First-principles data

Crystal & Symmetry & Case & Theory & Result \\
\hline
rhombohedral Sc-Pt-Cu-Al compound Sc4PtCu2Al & R-3m, no. 166 & (11-20) surface, 4.6 Å film & HSE & density of states within about 0.2 eV of the Fermi energy 0.756 states/eV per atom \\
tetragonal In4GeS3 & I4/mmm, no. 139 & - & GGA-PBEsol & density of states within about 0.2 eV of the Fermi energy 0.256 states/eV per atom; shear modulus (VRH average) 35.13 GPa; VRH-averaged elastic modulus E 89.92 GPa; elastic stiffness c11 131.1 GPa; elastic stiffness c12 36.41 GPa; elastic stiffness c13 36.73 GPa \\
HfTi3C2N2 & P4mm & (110) surface, 10.9 Å film & HISS & density of states within about 0.2 eV of the Fermi energy 0.187 states/eV per atom \\
Y-Sc compound Y3Sc7 & - & (100)-cut slab, about 8 Å thick ({110} on the underlying cubic axes) & HSE & density of states within about 0.2 eV of the Fermi energy 1.398 states/eV per atom \\